DFT results

| crystal | space group | system | functional | remark | result |
|---|---|---|---|---|---|
| pristine p(2×2)-reconstructed Si(100) with buckled dimers | - | surface Si atom (bonded to 3 Si, and to N of the adsorbate; 0.4 Å below the adsorbate-free surface's top heavy atom) beside intact adsorbed tBuNH2, 0.85 nm⁻² coverage | r2SCAN on r2SCAN+rVV10 geometries | - | net Bader charge of the silicon atom in the ground state 0.25 e; q_Bader(Si) with the core hole (hole charge included) -0.56 e |
| clean RuAl(110) slab | - | Si atom (in ISi; bonded to I, and to 2 Ru of the surface) of reacted SiI4 (split into ISi (on Ru) and 3 × I (on Ru)), 1.00 nm⁻² coverage | r2SCAN on r2SCAN+rVV10 geometries | other products may be lower | net Bader charge of the silicon atom in the ground state 0.93 e; q_Bader(Si) with the core hole (hole charge included) -0.19 e; Bader electrons gained by the adsorbate upon core-hole creation (overestimates the charge transfer) 1.74 |
| H/Si0.5Ge0.5(100)-(2×1) with two H per dimer, one on each atom | - | surface Si atom (bonded to 3 Ge, and to O of the adsorbate; level with the adsorbate-free surface's top heavy atom) beside reacted butanal (turned into C4H9O (with H from the slab, on Si)), 0.82 nm⁻² coverage | r2SCAN on r2SCAN+rVV10 geometries | one random arrangement of the alloy; other products may be lower | net Bader charge of the silicon atom in the ground state 1.20 e; q_Bader(Si) with the core hole (hole charge included) 0.46 e |
| bare Cu(111) slab | - | Si atom (bonded to N and 3 C) of intact adsorbed SiMe3(NMe2), 1.14 nm⁻² coverage | r2SCAN on r2SCAN+rVV10 geometries | the hole is probably overscreened in this small cell | q_Bader(Si) with the core hole (hole charge included) 2.07 e; Bader electrons gained by the adsorbate upon core-hole creation (overestimates the charge transfer) 0.35 |
| CuAu-I ordered InGaAs2 | P-4m2 | Si on In's site, In and Ga in alternate (001) planes (the real alloy is mostly random), charge +1, atom: Si with 4 As at 2.41 Å, part of the defect | r²SCAN | - | net Bader charge on Si in the ground state 1.09 e |
| Si-terminated bare CoSi2(111) surface (outermost trilayer Si-Co-Si) | - | surface Si atom (bonded to 3 Co and 2 Si, and to C of the adsorbate; level with the adsorbate-free surface's top heavy atom; one of 2 alike) beside reacted hexafluorobutadiene (split into C4F5 (on Co and Si) and F (on Si)), 0.91 nm⁻² coverage | r2SCAN on r2SCAN+rVV10 geometries | other products may be lower | net Bader charge of the silicon atom in the ground state 1.05 e; q_Bader(Si) with the core hole (hole charge included) -0.02 e |
| clean TiN(100) slab | - | Si atom (bonded to 3 Cl, and to N of the surface) of intact adsorbed Si2Cl6, 0.86 nm⁻² coverage | r2SCAN on r2SCAN+rVV10 geometries | partly dissociated, with a bond stretched by over 18% | net Bader charge of the silicon atom in the ground state 1.51 e; q_Bader(Si) with the core hole (hole charge included) 1.16 e; Bader electrons gained by the adsorbate upon core-hole creation (overestimates the charge transfer) 0.95 |
| α-cristobalite SiO2(101) surface with 4.9 single silanol groups per nm² | - | surface Si atom (bonded to 3 O, and to O of the adsorbate; 1.9 Å below the adsorbate-free surface's top heavy atom) beside reacted COF2 (turned into CHF2O2 (with OH from the slab, on Si)), 0.61 nm⁻² coverage | r2SCAN on r2SCAN+rVV10 geometries | other products may be lower | net Bader charge of the silicon atom in the ground state 3.23 e; q_Bader(Si) with the core hole (hole charge included) 3.51 e |
| bare (010) surface of NiSi (space group Pnma, b < a and b < c) | - | Si atom (bonded to 3 C and Cl) of intact adsorbed SiMe3Cl, 0.89 nm⁻² coverage | r2SCAN on r2SCAN+rVV10 geometries | the thin slab distorts; the surface is metastable, as it has a lower form; at best metastable, as a reacted form is lower; the hole is probably overscreened in this small cell | q_Bader(Si) with the core hole (hole charge included) 1.77 e; Bader electrons gained by the adsorbate upon core-hole creation (overestimates the charge transfer) 0.45 |
| bare a-InGaZnO4 | - | Si atom (bonded to 2 H and N, and to O of the surface) of intact adsorbed SiH3(NiPr2), 0.86 nm⁻² coverage | r2SCAN on r2SCAN+rVV10 geometries | one small patch, and a learned potential made the glass; partly dissociated, with a bond stretched by over 18%; at best metastable, as a reacted form is lower; a bond of the surface opens | net Bader charge of the silicon atom in the ground state 2.82 e; q_Bader(Si) with the core hole (hole charge included) 2.28 e; Bader electrons gained by the adsorbate upon core-hole creation (overestimates the charge transfer) 0.54 |
| sinoite (Si2N2O) | - | H interstitial defect (H_i), charge +1, atom: Si with 1 O at 1.61 Å and 3 N at 1.70 to 1.83 Å, 2.2 Å from the defect | r²SCAN | - | net Bader charge on Si in the ground state 3.12 e; Δq_Bader(Si) relative to the pristine bulk -0.01 e |
| Si on Ti's site in amorphous Ti42Si8N50 | - | mean over sites | r²SCAN | a learned potential made the glass | Si Bader charge 2.67 e; volume enclosed by the zero-flux surfaces around Si 5.8 Å^3; magnetic moment of the silicon atom, m(Si) 0.0 μB; shortest interatomic distance from Si 1.72 Å |